(NH4)2Cu(PO3F)2·2H2O in No. 12 by HSE06 → computed smallest direct gap 4.34 eV
CsCoScTe3 in No. 63 by HSE06 → computed smallest direct gap 1.68 eV, computed band gap including spin-orbit coupling 1.58 eV
V3OF11 in P1 by r2SCAN+U+rVV10 → computed smallest direct gap 1.21 eV
FrCuF4 in No. 127 by HSE06 → computed smallest direct gap 3.81 eV, computed band gap including spin-orbit coupling 3.52 eV, computed lowest direct energy gap with spin–orbit effects 3.67 eV
CrSb2F12 in No. 2 by r2SCAN+U+rVV10 → computed smallest direct gap 1.29 eV, computed band gap including spin-orbit coupling 1.29 eV
BaCaTiF7 in No. 14 by r2SCAN+U → computed smallest direct gap 2.17 eV
SrV13O18 in No. 1 by HSE06 → computed smallest direct gap 1.57 eV
In3WO7 in No. 1 by HSE06 → computed smallest direct gap 1.07 eV
Hg3SnSe2F6 in No. 164 by HSE06 → computed smallest direct gap 3.87 eV, computed band gap including spin-orbit coupling 3.53 eV, computed lowest direct energy gap with spin–orbit effects 3.90 eV
Ca2ZnP2 in No. 194 by HSE06 → computed smallest direct gap 1.27 eV, computed band gap including spin-orbit coupling 1.17 eV
ZnBeSe2 in Pmn21 by GW (G0W0 from r2SCAN) → computed smallest direct gap 3.89 eV, quasiparticle renormalization factor Z at the VBM 0.80, quasi-particle pole strength at the conduction band bottom 0.82, computed band gap including spin-orbit coupling 3.81 eV, computed lowest direct energy gap with spin–orbit effects 3.81 eV
GaPaMoO6 in No. 102 by HSE06 → computed smallest direct gap 1.70 eV, computed band gap including spin-orbit coupling 1.68 eV, computed lowest direct energy gap with spin–orbit effects 1.68 eV
ilmenite-type lithium niobate by HSE06 → computed smallest direct gap 5.50 eV, computed band gap including spin-orbit coupling 5.50 eV; vs experiment: LiNbO3 (R3c): smallest direct gap 3.8 eV (single crystal, optical absorption), optical gap 3.9 eV (single crystal)
C16H12O2 in No. 4 by r2SCAN+rVV10 → computed smallest direct gap 2.49 eV
Cs2ScPuBr6 in Fm-3m by HSE06 → computed smallest direct gap 1.27 eV
Cd6RhO8 in No. 225 by HSE06 → computed smallest direct gap 1.18 eV